Calculated properties

α-Al$_2$O$_3$ (space group R$\bar{3}$c), Y replacing Al adjacent to Mg replacing Al, charge +1, spin 1, about C1 symmetry, nucleus: Y with 8 O at 2.07 to 3.04 Å, part of the defect, 3.11 Å from the atom with the most spin; HSE06; local spin population from Voronoi analysis: 0.012 electrons; integrated s spin density inside the atomic PAW sphere: 0.002 electrons; local p-channel spin population (PAW-sphere projection): 0.020 electrons; d-projected spin magnetization within the atom's PAW sphere: 0.014 electrons; f component of the site's PAW-sphere spin magnetisation: 0.004 electrons
4H-SiC (space group P63mc), Ti on Si's site next to interstitial C, 4H polytype, charge -1, spin 1/2, on the quasi-cubic site of Si, about Cs symmetry, nucleus: Si with 4 C at 1.84 to 1.91 Å, 4.39 Å from the atom with the most spin, mean of 2 alike; HSE06; local spin population from Voronoi analysis: 0.006 electrons; integrated s spin density inside the atomic PAW sphere: 0.002 electrons; local p-channel spin population (PAW-sphere projection): 0.003 electrons; d-projected spin magnetization within the atom's PAW sphere: 0.001 electrons
diamond cubic Si, lattice vacancy adjacent to a substitutional Bi impurity, charge -1, spin 1, about C3v symmetry, nucleus: Si with 4 Si at 2.36 to 2.37 Å, 2.36 Å from the atom with the most spin, mean of 6 alike; DD-PBE0 on HSE06 geometries; local spin population from Voronoi analysis: 0.037 electrons
monoclinic ZrO$_2$, H interstitial defect adjacent to Nb replacing Zr, charge +1, spin 1/2, about C1 symmetry, nucleus: Zr with 7 O at 2.05 to 2.28 Å, 3.43 Å from the atom with the most spin; PBEsol on HSE06 geometries; local spin population from Voronoi analysis: 0.008 electrons
monoclinic HfO$_2$ (space group P2$_1$/c), H interstitial defect adjacent to Sc replacing Hf, charge +1, spin 1/2, about C1 symmetry, nucleus: Sc with 7 O at 2.10 to 2.27 Å and 1 H at 2.27 Å, part of the defect, 2.27 Å from the atom with the most spin; DD-PBE0 on HSE06 geometries; local spin population from Voronoi analysis: -0.010 electrons
C-type Y$_2$O$_3$, missing O atom adjacent to F replacing O, charge 0, spin 1/2, about C1 symmetry, nucleus: Y with 4 O at 2.22 to 2.35 Å and 1 F at 2.58 Å, with the most spin; HSE06; local spin population from Voronoi analysis: 0.299 electrons; integrated s spin density inside the atomic PAW sphere: 0.010 electrons; local p-channel spin population (PAW-sphere projection): 0.045 electrons; d-projected spin magnetization within the atom's PAW sphere: 0.145 electrons; f component of the site's PAW-sphere spin magnetisation: 0.002 electrons
zinc-blende GaAs, Te replacing As adjacent to antisite Ga on the As sublattice, charge 0, spin 1/2, about Cs symmetry, nucleus: Ga with 4 As at 2.46 Å, 6.18 Å from the atom with the most spin; DD-PBE0 on HSE06 geometries; local spin population from Voronoi analysis: 0.022 electrons
HfZrO$_4$ (space group Pc), Ta replacing Hf adjacent to Sr replacing Hf, polar orthorhombic phase, Hf and Zr in alternate (001) planes, charge -2, spin 1/2, about C1 symmetry, nucleus: Sr with 8 O at 2.26 to 3.08 Å, part of the defect, 3.52 Å from the atom with the most spin; r2SCAN on HSE06 geometries; local spin population from Voronoi analysis: 0.000 electrons
w-AlN, H interstitial defect adjacent to Ga replacing Al, charge 0, spin 1/2, about Cs symmetry, nucleus: Ga with 4 N at 1.94 to 1.95 Å, part of the defect, 2.46 Å from the atom with the most spin; DD-PBE0 on HSE06 geometries (remark: this charge is never the stable one); local spin population from Voronoi analysis: 0.000 electrons
rutile SnO$_2$ (space group P4$_2$/mnm), Au replacing Sn, charge 0, spin 1/2, about C2h symmetry, nucleus: Au with 6 O at 2.01 to 2.20 Å, part of the defect and with the most spin; HSE06; local spin population from Voronoi analysis: 0.417 electrons; integrated s spin density inside the atomic PAW sphere: -0.004 electrons; local p-channel spin population (PAW-sphere projection): -0.011 electrons; d-projected spin magnetization within the atom's PAW sphere: 0.422 electrons
β-Ga$_2$O$_3$ (space group C2/m), missing Ga atom adjacent to Hf replacing Ga, charge -1, spin 1/2, on the Ga site with 4 O at a mean 1.84 Å and the Ga site with 4 O at a mean 1.84 Å, about Cs symmetry, nucleus: Hf with 6 O at 2.04 to 2.08 Å, part of the defect, 3.74 Å from the atom with the most spin; DD-PBE0 on HSE06 geometries (remark: this charge is never the stable one); local spin population from Voronoi analysis: 0.000 electrons
diamond-cubic Ge, lattice vacancy adjacent to a substitutional N impurity, at the measured lattice, charge 0, spin 1/2, about Cs symmetry, nucleus: Ge with 4 Ge at 2.45 to 2.47 Å, 2.47 Å from the atom with the most spin, mean of 2 alike; HSE06 (remark: probably depends on the cell's size; sensitive to the k-mesh); local spin population from Voronoi analysis: 0.046 electrons; integrated s spin density inside the atomic PAW sphere: 0.002 electrons; local p-channel spin population (PAW-sphere projection): 0.019 electrons; d-projected spin magnetization within the atom's PAW sphere: 0.003 electrons
zinc-blende GaP (space group F$\bar{4}$3m), Tc replacing Ga, charge -1, spin 1/2, about C3v symmetry, nucleus: Ga with 4 P at 2.37 Å, 3.81 Å from the atom with the most spin, mean of 6 alike; DD-PBE0 on HSE06 geometries; local spin population from Voronoi analysis: 0.004 electrons
tetragonal ZrSiO$_4$ (space group I4$_1$/amd), H interstitial defect adjacent to P replacing Si, charge -1, spin 1/2, about C1 symmetry, nucleus: P with 1 H at 1.38 Å and 4 O at 1.58 to 1.71 Å, part of the defect, 3.83 Å from the atom with the most spin; r2SCAN on HSE06 geometries (remark: this charge is never the stable one); local spin population from Voronoi analysis: 0.010 electrons
wurtzite GaN (space group P63mc), Cd on Ga's site next to Zn on Ga's site, charge 0, spin 1, about C1 symmetry, nucleus: Cd with 4 N at 2.12 to 2.23 Å, part of the defect, 2.17 Å from the atom with the most spin; DD-PBE0 on HSE06 geometries; local spin population from Voronoi analysis: 0.071 electrons
rutile GeO$_2$ (space group P4$_2$/mnm), Tc replacing Ge, charge -1, spin 1, about D2h symmetry, nucleus: Tc with 6 O at 2.00 to 2.01 Å, part of the defect and with the most spin; HSE06; local spin population from Voronoi analysis: 1.625 electrons; integrated s spin density inside the atomic PAW sphere: 0.006 electrons; local p-channel spin population (PAW-sphere projection): 0.004 electrons; d-projected spin magnetization within the atom's PAW sphere: 1.550 electrons; f component of the site's PAW-sphere spin magnetisation: 0.001 electrons
beta-Si$_3$N$_4$, Ti replacing Si adjacent to P replacing Si, charge 0, spin 1/2, about C1 symmetry, nucleus: Si with 4 N at 1.67 to 1.76 Å, 2.95 Å from the atom with the most spin; DD-PBE0 on HSE06 geometries; local spin population from Voronoi analysis: 0.005 electrons
hexagonal La$_2$O$_3$, Si replacing La adjacent to N replacing O, charge -1, spin 1/2, on the O site with 4 La at a mean 2.39 Å, about C1 symmetry, nucleus: La with 7 O at 2.33 to 2.85 Å, 3.76 Å from the atom with the most spin; DD-PBE0 on HSE06 geometries (remark: this charge is never the stable one; the cell is far too small for this state); local spin population from Voronoi analysis: 0.117 electrons
zinc-blende SiGe, F interstitial defect adjacent to B replacing Ge, an ordered alloy, charge -1, spin 1/2, about Cs symmetry, nucleus: Ge with 4 Si at 2.40 to 2.41 Å, 3.25 Å from the atom with the most spin; HSE06 (remark: this charge is never the stable one; probably depends on the cell's size); local spin population from Voronoi analysis: 0.022 electrons; integrated s spin density inside the atomic PAW sphere: 0.006 electrons; local p-channel spin population (PAW-sphere projection): -0.004 electrons; d-projected spin magnetization within the atom's PAW sphere: 0.005 electrons
tetragonal HfSiO$_4$ (space group I4$_1$/amd), Ge replacing Hf, charge +1, spin 1/2, about C1 symmetry, nucleus: Hf with 8 O at 2.06 to 2.37 Å, 2.16 Å from the atom with the most spin; r2SCAN on HSE06 geometries; local spin population from Voronoi analysis: -0.011 electrons
bixbyite In$_2$O$_3$, Tc replacing In, charge +1, spin 3/2, on the In site with 6 O at a mean 2.18 Å, about S6 symmetry, nucleus: Tc with 6 O at 2.04 Å, part of the defect and with the most spin; DD-PBE0 on HSE06 geometries; local spin population from Voronoi analysis: 2.471 electrons
orthorhombic Si$_2$N$_2$O (space group Cmc2$_1$), P replacing Si adjacent to P replacing Si, charge +1, spin 1/2, about C1 symmetry, nucleus: P with 1 O at 1.50 Å and 3 N at 1.66 Å, part of the defect, 3.44 Å from the atom with the most spin; r2SCAN on HSE06 geometries (remark: this charge is never the stable one); local spin population from Voronoi analysis: 0.014 electrons